According to transition-state theory on r²SCAN+rVV10, the reaction O-Ru(C5H5)* + N2H4 → O-Ru(NHNH2)* + CpH (co-reactant's ligand exchange; following O-H* + RuCp2 → O-Ru(C5H5)* + CpH; the grafted Ru is bonded to one O and one OH of the surface) on α-cristobalite SiO2(101) with 4.9 Q3 silanols (single Si-OH) per nm² (1.63 nm² simulation cell) (remark: this method missed its lab check on barriers; a spin crossing wasn't calculated; the products lie above the transition state) has a log10 of the rate of crossing the barrier in s⁻¹ (from the gas at 1 Torr, per free site, 400 °C) of 4.0, a log10 of the rate constant of crossing the barrier in s⁻¹ (from the adsorbed state, 100 °C) of -2.0, a log10 of the rate constant of crossing the barrier in s⁻¹ (from the adsorbed state, 200 °C) of 1.3, a log10 of the rate constant of crossing the barrier in s⁻¹ (from the adsorbed state, 300 °C) of 3.4 and a log10 of the rate constant of crossing the barrier in s⁻¹ (from the adsorbed state, 400 °C) of 4.9.

According to transition-state theory on RPBE//r²SCAN+rVV10, the etch step F2(g) → F (on a further Si) + F (on its neighbour Ge and a further Si), with the surface's Ge-Si parted (the first reaction of F2 near the Ge-Ge back bond of (*Ge)2GeF2; once the site has reacted with 1 F2) on Si0.5Ge0.5(100)-(2×1) with its dimer atoms each bearing one F (in-plane supercell area: 1.22 nm2) (remark: r2SCAN+rVV10 missed its lab check on barriers; another bond may react more easily; one random arrangement of the alloy; the saddle may be that of another motion) has a log10 of the rate of crossing the barrier in s⁻¹ (from the gas at 1 Torr, per free site, 25 °C) of -1.9, a log10 of the rate of crossing the barrier in s⁻¹ (from the gas at 1 Torr, per free site, 250 °C) of 0.4 and a log10 of the rate of crossing the barrier in s⁻¹ (from the gas at 1 Torr, per free site, 600 °C) of 1.8.

According to transition-state theory on ωB97M-V//r²SCAN+rVV10, the etch step (*Si)2(*SiH)SiH + CF2(g) → (*Si)(*SiH)SiH-CF2-*Si (CF2 inserting into the Si-Si back bond) on Si(100)-(2×1):H with one H on each dimer atom (in-plane supercell area: 1.18 nm2) (remark: r2SCAN+rVV10 missed its lab check on barriers) has a log10 of the rate of crossing the barrier in s⁻¹ (from the gas at 1 Torr, per free site, 25 °C) of -8.3, a log10 of the rate of crossing the barrier in s⁻¹ (from the gas at 1 Torr, per free site, 250 °C) of -4.3, a log10 of the rate of crossing the barrier in s⁻¹ (from the gas at 1 Torr, per free site, 600 °C) of -2.0, a log10 of the rate constant of crossing the barrier in s⁻¹ (from the adsorbed state, 25 °C) of -1.3 and a log10 of the rate constant of crossing the barrier in s⁻¹ (from the adsorbed state, 250 °C) of 3.8.

At the transition-state theory on HSE06-D3(BJ)//r²SCAN+rVV10 level, the etch step (*N)3Si(NH2) + H2O(g) → (*N)3Si(OH) + NH3(g) (H2O replacing NH2) on β-Si3N4(10-10) with 4.5 NH2 and 4.5 NH per nm² (1.32 nm² cell) (remark: r2SCAN+rVV10 missed its lab check on barriers) shows a log10 of the rate of crossing the barrier in s⁻¹ (from the gas at 1 Torr, per free site, 25 °C) of -11.6, a log10 of the rate of crossing the barrier in s⁻¹ (from the gas at 1 Torr, per free site, 250 °C) of -5.9, a log10 of the rate of crossing the barrier in s⁻¹ (from the gas at 1 Torr, per free site, 600 °C) of -2.8, a log10 of the rate constant of crossing the barrier in s⁻¹ (from the adsorbed state, 25 °C) of -10.2, a log10 of the rate constant of crossing the barrier in s⁻¹ (from the adsorbed state, 250 °C) of -0.8 and a log10 of the rate constant of crossing the barrier in s⁻¹ (from the adsorbed state, 600 °C) of 4.2.